LiSiB6 (Imma) was studied in r²SCAN, where its net moment equals 0.00 μB per atom. Within r²SCANh, In7Ga6SbP14 (R3) is found to have a net moment of 0.00 μB per atom. Within r²SCAN, Mg3Sc10N12 (R3) is found to have a net moment of 0.00 μB per atom. RuBe5 (F-43m) was studied in r²SCAN, where its net moment equals 0.00 μB per atom.